According to DFT-LDA, ZrTi2(30-31) surface (P6/mmm) has a work function φ of 3.50 eV.

According to GGA-PBEsol, ScZr3N(111) surface (Pm-3m) has a work function φ of 4.12 eV.

According to r²SCAN+rVV10, Ba3CdO(111) surface (I4/mcm) has a work function φ of 2.41 eV.

According to r²SCAN, Nb4SiC3(10-12) surface (P63/mmc) has a work function φ of 3.60 eV.

According to r²SCAN, the (001) facet of rhodarsenide (Rh2As) has a work function φ of 4.73 eV.

At the r²SCAN level, the (112) surface of ZrTa2Al4 (I4/mmm) shows a work function φ of 4.29 eV.

According to r²SCAN+D4, the (0001) facet of telluronevskite (Bi3TeSe2) has a work function φ of 4.46 eV.

At the r²SCAN level, La3Bi2S(10-13) surface (P-3m1) shows a work function φ of 2.97 eV.

At the r²SCAN level, the (130) surface of Sr3CuGa2 (C2/c) shows a work function φ of 2.40 eV.

At the r²SCAN level, Mg2ZrCu(116) surface (I4/mmm) shows a work function φ of 3.66 eV.

At the r²SCAN level, Fe3Al3Ge2(010) surface (P-1) shows a work function φ of 4.42 eV.

According to r²SCAN, Cu5Si2(191) surface (Cmcm) has a work function φ of 4.62 eV.